DFT results

At the DFT (LDA) level, NbTiN$_2$ (space group R3m) shows a density of states N(E) averaged over approximately E$_F$ ± 0.2 eV of 0.537 states/eV per atom and a mean carrier speed at the Fermi energy of 4.226 10⁵ m/s.